DFT results

Q: What does HSE06@PBE give for a sheet of MoSe2 (+1% biaxial strain in its plane)?
A: The calculated band gap E_g is 1.8 eV.

Task: estimate the PBE result for LiAgSn2 in P-3m1, trigonal.
Answer: average volume per atom 23 Å^3/atom

Q: What does SevenNet-l3i5 (machine-learned potential) give for WFe2B3 in C2/m, monoclinic?
A: The average volume per atom is 9 Å^3/atom.

Task: estimate the LDA result for SiC in P6_3/mmc, hexagonal.
Answer: density of electronic states g(E) within roughly 0.2 eV on either side of the Fermi level 0.125 states/eV per atom